Task: estimate the HSE result for HfRuSi in P-6m2.
Answer: near-Fermi-level density of states (DOS, window half-width ≈ 0.4 eV) 0.458 states/eV per atom and maximum zone-centre vibrational frequency of the computational cell 358.1 1/cm

Q: What does WC give for intermetallic Pd2AgAl in No. 123 (remark: doubtful: it includes the strain energy of another functional's geometry)?
A: The ΔH_f is -0.60 eV/atom.

Q: What does DFT-LDA give for zirconium tantalum niobium nitride (ZrTaNbN) in No. 99 (superlattice with a 1 + 1 repeat)?
A: The near-Fermi-level density of states (DOS, window half-width ≈ 0.4 eV) is 0.749 states/eV per atom.

Q: What does GGA-PBEsol give for intermetallic TiNb2Cd in No. 131?
A: The near-Fermi-level density of states (DOS, window half-width ≈ 0.4 eV) is 1.243 states/eV per atom.